Simulation summary

r²SCAN+rVV10 gives the (010) surface of VOF3 (Cc) an IP of 10.27 eV.
optB86b-vdW predicts that tetragonal Cu2CdI4 (I-42m) has a density ρ of 5.50 g/cc and a formation energy ΔEcp relative to the most competing phases of 24 meV atom⁻¹.
HSE06 predicts that tetragonal ordered Mg0.75Zn0.25O (I4/mmm) has a calculated energy gap of 4.40 eV.
r²SCAN predicts that a (010)-oriented surface of cotunnite tantalum oxynitride has an IP of 6.60 eV.
RPBE gives the (111) surface of Mg4Rh7P6 (Im-3m) (remark: on the P side of (111), nearest to Rh) a DFT-RPBE energy of side-by-side CH4 dissociation products of 1.08 eV.
r²SCAN solubilities by mass action, with pair-diffusion equations gives 60-nm-thick germanium film containing 3×10²⁰ gallium atoms/cm³ on a wafer with 1×10¹⁷ antimony atoms/cm³ after heat treatment at 700 °C for 200 seconds an electrically active impurity concentration at the surface of 29.9 10¹⁹ cm⁻³.
PBE predicts that a (001)-oriented surface of monoclinic K2Zr3Se6 (C2/m) (alternate slab termination) has a surface energy γ of 0.46 J/m².
PBE bands corrected to HSE06 with PBE electron-phonon scattering, in energy-diffusion and device equations gives a 20 µm thick 3C-C layer with a doping concentration of 2 × 10¹⁵ cm⁻³ a reverse breakdown voltage of 3640 V and a maximum field strength at breakdown of 2.45 MV/cm.
HSE06 gives tetragonal K2ZnGeO4 (I-4) a calculated energy gap of 4.71 eV.
r²SCAN predicts that CuZnS2 (R3m) has a ΔEf of -0.60 eV/atom.
r²SCAN+rVV10 predicts that the (0001) surface of Pb2CdI6 (P-31m) has an IP of 6.50 eV.
r²SCAN predicts that orthorhombic strontium hafnate (Pnma) has a hole self-trapping energy of 0.56 eV and a hole polaron level depth (ε_pol − E_VBM) of 1.65 eV.
PBEsol predicts that Si: the Si(001) surface with 1 B, 1 Cl and 3 H added, and 1 Si removed, structure 2c2295 has a net change in energy since the start of -3.00 eV.
r²SCAN+rVV10 gives cubic MgSb2Se4 (Fd-3m) a ΔEf of -0.53 eV/atom.
HSE06 with charged-cell correction predicts that aluminum-doped 4H-SiC with a doping concentration of 10^20.05 cm⁻³, grown at 2100 °C and anion share 1 has an acceptor ionisation energy of 0.213 eV.
r²SCAN predicts that tetragonal TbIn(PO4)2 (I-4m2) has a ΔEf of -2.75 eV/atom.